First-principles data

[DFT (r2SCAN)] Ba4OF6 [P42/nmc, #137]: heat of formation = -3.90 eV/atom
[DFT (r2SCAN)] melilite-type Sr2ZnGe2O7, (221)-oriented surface: surface energy σ = 1.05 J m⁻²
[r2SCAN+U] MgV4O8 [P-1, #2]: bulk modulus B = 103 GPa
[hybrid DFT (HSE06)] Ca2SnS4 [Cmmm]: calculated smallest valence-to-conduction band separation at the same k-point = 2.06 eV, bandgap calculated with spin–orbit coupling (SOC) = 2.05 eV; vs experiment: Ca2SnS4 (orthorhombic): band gap = 2.32 eV
[HSE06+D3] HgSn7(SCN)8F8 [Cm]: magnetic moment = 0.00 μB/atom
[r2SCAN with the RPA's correction] calcite-type AlBO3 [R-3c], neutral O vacancy: formation energy of a neutral O vacancy including the random phase approximation correction = 7.23 eV
[hybrid DFT (HSE06)] Ti3GeO8 [C222, #21]: magnetic moment = 0.00 μB/atom
[G0W0 with spin-orbit coupling] Ag2MgSiS4 [I-42m]: calculated band gap = 2.98 eV
[DFT (r2SCAN)] GdFe2Si2 [I4/mmm, #139]: mean energy for a set of vacant lattice sites = 2.31 eV
[DFT (r2SCAN)] Mg2GaAsN4 [Pmn21, #31]: position of the hole polaron level relative to the valence band edge = 0.63 eV, stabilisation energy of the self-trapped hole relative to the delocalised hole = 0.26 eV
[DFT (r2SCAN)] ordered Ba0.2Sr0.8O [C2/m, #12]: electronic dielectric permittivity ε_el (r2SCAN meta-GGA) = 3.61
[DFT (r2SCAN)] RuRh2 [I4/mmm, #139], (103)-oriented surface: surface energy σ = 2.44 J m⁻²